DFT results

| Compound | Symmetry | Case | Method | Remark | Surface energy [J/m2] | measured |
|---|---|---|---|---|---|---|
| Al₂CoRu | P4/mmm | (1 1 0) surface plane, 8.2 Å film | PW91 | doubtful: it includes the strain energy of another functional's geometry | 2.14 | - |
| In2AlP2As | P3m1 | (11-20) surface, 8.3 Å film | GGA-PBEsol | doubtful: it includes the strain energy of another functional's geometry | 0.70 | - |
| TiMg | Pm-3m | (110) surface, 7.1 Å film | GGA-PBEsol | - | 1.53 | - |
| TiWC2 | R-3m | (11-20) surface, 9.1 Å film | GGA-PBE | doubtful: it includes the strain energy of another functional's geometry | 2.92 | - |
| AlGaInSb₃ | P3m1 | (112̄0) surface plane, 4.5 Å film | GGA-PBE | - | 0.35 | - |
| Al₂GaAsSb₂ | Imm2 | (0 1 0) surface plane, 12.7 Å film | GGA-PBEsol | - | 0.65 | - |
| HfPbS₃ | Pnma | (0 1 0) surface plane, 3.8 Å film | GGA-PBE | - | 0.27 | - |
| Ca₂PbF₆ | P3̄m1 | (101̄0) surface plane, 10.3 Å film | r2SCAN+rVV10+SOC | doubtful: it includes the strain energy of another functional's geometry | 0.79 | - |
| FeNi | R3̄m | (101̄0) surface plane, 4.3 Å film | PET-OMat-S (machine-learned potential) | - | 2.29 | - |
| AuCuAl2 | P21/m | (100) surface, 18.6 Å film | GGA-PBEsol | - | 1.33 | - |
| Ag₂Y | I4/mmm | (1 0 0) surface plane, 5.4 Å film | LDA | - | 1.61 | - |
| TaHf₂C₃ | C2/m | (1 0 0) surface plane, 20.4 Å film | GGA-PBEsol | - | 1.85 | - |
| CdZnO2 | P3m1 | (11-20) surface, 10.1 Å film | GGA-PBE | doubtful: it includes the strain energy of another functional's geometry | 0.60 | - |
| MoSiC₂ | P3m1 | (112̄0) surface plane, 9.3 Å film | MACE-MPA-0 (machine-learned potential) | - | 2.08 | - |
| VHfSi | P4/nmm | (1 0 0) surface plane, 3.6 Å film | PET-OMAD-S (machine-learned potential) | - | 2.54 | - |
| NiPt₂Co | Pmmm | (1 1 0) surface plane, 8.6 Å film | LDA (VWN) | doubtful: it includes the strain energy of another functional's geometry | 2.24 | - |
| CuNb | P6₃/mmc | (101̄0) surface plane, 13.8 Å film | GGA-PBEsol | - | 1.29 | - |
| HfSiC2 | R3m | (11-20) surface, 9.8 Å film | r²SCAN | - | 1.52 | - |
| beta-Sn | I41/amd | (001) surface, 4.0 Å film | r²SCAN | - | 0.53 | Sn (I41/amd): mean surface energy = 0.685 J/m² (at the melting point) |
| CoSi₂ | P3̄m1 | (112̄0) surface plane, 5.6 Å film | PET-MAD-S 1.6 (machine-learned potential) | - | 1.43 | - |
| Cu₅Ni | Cmmm | (0 1 0) surface plane, 21.2 Å film | GGA-PBEsol | - | 1.83 | - |
| zinc-blende BP | - | (1 1 0) surface plane, 14.4 Å film | GGA-PBE | doubtful: it includes the strain energy of another functional's geometry | 1.98 | - |
| Nb₂CO₂Se | P2₁ | (1 0 0) surface plane, 10.9 Å film | GGA-PBEsol | - | 0.49 | - |
| LaLuO3 | P21/m | (010) surface, 3.8 Å film | MACE-MPA-0 (machine-learned potential) | - | 1.00 | - |
| NiSi | Pmmn | (100) surface, 10.4 Å film | GGA-PBE | doubtful: it includes the strain energy of another functional's geometry | 1.47 | - |
| NbTaCN | Imm2 | (1 0 0) surface plane, 4.5 Å film | GGA-PBE | - | 2.77 | - |
| TiSi2-type TiGe₂ | - | (0 0 1) surface plane, 10.9 Å film | WC | doubtful: it includes the strain energy of another functional's geometry | 1.74 | - |
| Ga₂In₂K | I4/mmm | (1 0 0) surface plane, 11.5 Å film | GGA-PBEsol | - | 0.56 | - |
| ZrTi2N3 | P-3m1 | (10-10) surface, 8.0 Å film | GGA-PBEsol | - | 2.93 | - |
| rutile-type SiO₂ | - | (0 0 1) surface plane, 4.0 Å film | GGA-PBE | doubtful: it includes the strain energy of another functional's geometry | 2.87 | SiO2 (phase not stated): mean surface energy = 0.287 J/m² |
| Cs2Au2Br3Cl3 | Fmm2 | (110) surface, 16.1 Å film | LDA | doubtful: it includes the strain energy of another functional's geometry | 0.16 | - |
| FeB-type HfSi | Pnma | (100) surface, 13.6 Å film | LDA | doubtful: it includes the strain energy of another functional's geometry | 2.87 | - |